First-principles data

compound, case, theory, remark, net Bader charge of the hafnium atom in the ground state [e], Bader charge of Hf with the core hole (hole charge included) [e]
fluorine-terminated m-HfO2(001) with a bridging F density of 7.6 nm⁻², "surface Hf atom (bonded to 4 O, 2 F and H; 1.1 Å below the adsorbate-free surface's top heavy atom) beside intact adsorbed Si2H6, coverage 0.95 per nm²", r2SCAN on r2SCAN+rVV10 geometries, "one of several forms of this termination; the surface is metastable, as it has a lower form", 2.63, 2.79